Calculated properties

Compound; System; Method; Remark; σ_ion (total, electron impact, 10 eV) [Å²]; σ_ion (total, electron impact, 12 eV) [Å²]; σ_ion (total, electron impact, 15 eV) [Å²]; σ_ion (total, electron impact, 20 eV) [Å²]; σ_ion (total, electron impact, 30 eV) [Å²]; σ_ion (total, electron impact, 50 eV) [Å²]
gaseous Mg(OH)(Me-amd); name: (N,N'-dimethylacetamidinato)(hydroxo)magnesium; binary-encounter-Bethe (BEB) theory on G0W0 levels//ωB97X-D3(BJ); not checked against measurements; 0.345; 1.27; 3.24; 7.63; 13.9; 19.2
gaseous SiMe(NC4H8); name: methyl(pyrrolidino)silicon; binary-encounter-Bethe (BEB) theory on G0W0 levels//ωB97X-D3(BJ); not checked against measurements; 0.711; 1.61; 3.85; 8.41; 14.8; 19.7
gaseous CuCl(C2Me2); name: (2-butyne)chlorocopper; binary-encounter-Bethe (BEB) theory on G0W0 levels//ωB97X-D3(BJ); not checked against measurements; 0.153; 0.861; 2.24; 5.10; 9.80; 14.3
gaseous RhBr4; name: rhodium tetrabromide; binary-encounter-Bethe (BEB) theory on G0W0 levels//ωB97X-D3(BJ); not checked against measurements; 0.0387; 1.38; 5.07; 10.7; 17.4; 22.1